Calculated properties

Q: What does SevenNet-l3i5 (machine-learned potential) give for Fe4Mn3 (I4mm, tetragonal)?
A: The second-order elastic constant C44 is 143.3 GPa, the isotropic Poisson ratio (VRH) is 0.374, the longitudinal acoustic velocity (polycrystalline average) is 7.330 km/s, the speed of sound (shear waves, polycrystal) is 3.292 km/s and the Debye temperature from elastic constants is 493.0 K.